Calculations on tetragonal DyZrSb in I4/mmm, no. 139 with r2SCAN yield an atomic volume of 25.2 Å3/atom. Calculations on monoclinic YS2 in C2/m, no. 12 with r2SCAN yield an atomic volume of 23.0 Å3/atom.